Simulation summary

α-cristobalite SiO2(101) with 4.9 single silanols per nm², C atom (in C10H10O3Y; bonded to H, O and 2 C; one of 2 alike) of the adsorbed product of the step O-Y(C5H5)2* + O3 → O-Y(C5H5)(C5H5O3)* (earlier: YCp3 binds at O-H and loses Cp as CpH), coverage 0.61 per nm² / HSE06 ΔSCF on r2SCAN+rVV10 geometries (remark: not checked against measurements; the product may have lower forms) / core-level C 1s binding-energy shift (relative to C bonded to H, 2 C and Y in gaseous YCp3) 2.14 eV